DFT results

[r2SCAN] amorphous multicomponent oxide with In, Ga and Zn cations in a mole ratio of 4:2:3, H atom (neighbours Ga at 1.52 Å (which has 3 O); nearest O at 2.15 and 2.50 Å) at an O vacancy holding one H (charge -1; as H on metal; the missing O was bonded to 2 In and 2 Ga; nearest metals In at 1.5 Å, Zn at 1.7 Å, In at 2.3 Å, Ga at 2.8 Å and Ga at 3.7 Å) (remark: such values missed their lab check, which had only other elements; a learned potential made the glass; metals trap two of the electrons, and in HSE06 such forms are almost never as stable as charge +1): quadrupole coupling C_Q of ²H = 0.087 MHz, field-gradient asymmetry η = 0.01
[r²SCAN on r²SCAN+rVV10 geometries] bare Ir(111), surface Ir atom (bonded to 9 Ir, and to Ta of the adsorbate; 0.1 Å above the adsorbate-free surface's top heavy atom) beside the adsorbed product of the step TaCl5 → TaCl4* + Cl*, coverage 0.98 per nm² (remark: the product may have lower forms): Bader charge of Ir (ground state) = -0.38 e, Bader charge of Ir (with the core hole, counting its charge) = -0.50 e